First-principles data

InAl4P2N3 (R3m) | r2SCAN meta-GGA | density: 3.601 g/cm³ | mean distance to the nearest neighbour: 2.001 Å | lattice constant a: 3.476 Å | lattice constant c: 43.19 Å | mean distance from the N site to its 4 nearest neighbours: 2.047 Å
W4S3Se5 (P3m1) | r²SCAN+rVV10+SOC | energy of formation: -0.7 eV/atom
TiSTe (P-6m2) | DFT-LDA | volume: 21 Å³/atom
BaSr2Ca2O5 (C2/m) | r2SCAN meta-GGA | static permittivity: 25
AgSnGaF6 (P312) | DFT (PBEsol) | calculated smallest direct gap: 2.618 eV
Li2TlGaTe4 (I-4) | r2SCAN meta-GGA | lowest optical phonon at the zone centre (negative if imaginary): 41.02 cm⁻¹ | mean electronic relative permittivity: 7.736 | long-wavelength refractive index (mean over directions): 2.781
BaMnSnSb (Cmcm) | HSE06 hybrid DFT | net moment: 1.1 μB/atom
Y2TeSe (R3m), ε_[11-20] = -1.5%, uniaxial | DFT (PBEsol) | density of states within about 0.2 eV of the Fermi level: 0.201 states/eV per atom | energy relative to the unstrained cell: 1.596 meV/atom | uniaxial stress, positive in tension: -1.300 GPa
Be2Zn2Se3S (Cm) | PET-MAD-S 1.6+D3(BJ) (machine-learned potential) | shear modulus (Hill average): 44.07 GPa | Young's modulus (Hill average): 110.6 GPa | highest zone-centre vibration of the computed cell: 549.1 cm⁻¹ | energy of mixing from BeZnSe2 and BeZnS2 in the Cm structure: 13.41 meV/atom | Poisson's ratio (Hill average): 0.255 | longitudinal speed of sound in a polycrystal: 5.375 km/s
Mg2GeO4 (Cmc21) | rigid-ion Morse (force field) | shear modulus (Hill average): 55.70 GPa | Young's modulus (Hill average): 151.0 GPa | Poisson's ratio (Hill average): 0.356 | longitudinal speed of sound in a polycrystal: 7.380 km/s | transverse speed of sound in a polycrystal: 3.494 km/s | elastic Debye temperature: 550.1 K; vs observed: Mg2GeO4 (olivine structure, Pnma): longitudinal speed of sound = 7.4 km/s (polycrystal, bulk density 4.028 g/cm3), transverse speed of sound = 4.4 km/s (polycrystal, bulk density 4.028 g/cm3); Mg2GeO4 (spinel, Fd-3m): shear modulus = 110 GPa (single crystal, 298 K)
AgRhO2 (P63/mmc), on the lattice of AuRhO2 | M05-2X | calculated smallest direct gap: 6.200 eV
TiTaSnSe6 (P3m1), fixed HfTaSnSe6 cell | rVV10 | density of states within about 0.2 eV of the Fermi level: 0.411 states/eV per atom
GaAl3As4 (Cm) | r2SCAN meta-GGA | bulk modulus: 75 GPa
AlSb (P42/mnm) | PET-MAD-S 1.6 (machine-learned potential) | mean lattice thermal conductivity at 300 K: 18.48 W/(m K) | lattice thermal conductivity across the c axis at 300 K: 15.75 W/(m K) | lattice thermal conductivity along the c axis at 300 K: 23.94 W/(m K) | mean lattice thermal conductivity at 300 K with a single isotope of each element: 18.84 W/(m K); vs observed: AlSb (F-43m): thermal conductivity = 0.6 W/(cm K) (298 K, lattice part); AlSb (zincblende, F-43m): thermal conductivity = 0.56 W/(cm K) (polycrystal, 300 K, large grain)
SrPb5Te6 (C2/m) | DFT (PBEsol) (remark: doubtful) | static permittivity: 93
La5ScRh2Zn4 (I4mm) | DFT (PBEsol) | volume: 23 Å³/atom
CaYZn4 (Immm) | r²SCAN+SOC | energy of formation: -0.4 eV/atom
Sn2TaNbO7 (Cm), ε_[001] = +2%, uniaxial | r2SCAN meta-GGA (remark: doubtful: two programs disagree under PBEsol) | longest distance from Sn to its first shell of neighbours: 2.670 Å
CsRbLi2TiSe4 (P2) | HSE06 hybrid DFT (remark: without LO-TO splitting) | top optical phonon: 418 cm-1
CaYZn2Ge2 (P-3m1) | HSEsol | bulk modulus: 69 GPa
Cs2LiAlH6 (P-3m1) | DFT (PBEsol) | mean electronic relative permittivity: 3.600 | long-wavelength refractive index (mean over directions): 1.897 | birefringence (extraordinary less ordinary index): 0.003
BaMgB2O5 (C2) | HSE06 hybrid DFT | shortest distance from Ba to its first shell of neighbours: 2.712 Å | longest distance from Ba to its first shell of neighbours: 3.081 Å
Mg4PdAl (I422) | PET-OMAD-S (machine-learned potential) | bulk modulus: 58 GPa
Na3LiSe2 (P-4m2) | TASK | mean electron mass: 0.33 m_e
GeBi4Te7 (P-3m1), -2.4% uniaxial strain along [11-20] | rVV10 | calculated band gap: 0.4 eV; vs observed: unstrained GeBi4Te7 (P-3m1): band gap = 0.22 eV (0 K)
Mg3Sc2Rh (P4/mmm) | r2SCAN meta-GGA (remark: doubtful) | density of states within about 0.2 eV of the Fermi level: 0.470 states/eV per atom
LaCN2F (Cmcm) | M08-SO | calculated smallest direct gap: 6.476 eV
Mg2CdO3 (P-3m1), at 2 GPa | AM05 | volume: 11 Å³/atom
GaB3PAs3 (Cm) | DFT (PBEsol) (remark: without LO-TO splitting) | top optical phonon: 712 cm-1
NiNb (P21/m), on the lattice of NiHf | PBEsol+DMFT | largest lasting moment of a d shell in the paramagnet: 0.185 μB | largest instantaneous moment of a d shell: 1.793 μB | mass enhancement of the quasiparticles: 1.270
SrLaCdIn (F-43m) | HSE12s | density of states within about 0.2 eV of the Fermi level: 0.488 states/eV per atom | mean Fermi velocity: 4.602 10⁵ m/s
Sr2MnSnO6 (I4/m), -1.2% biaxial strain in the (001) plane | HSE06 hybrid DFT | strain normal to the (001) plane: 0.912 %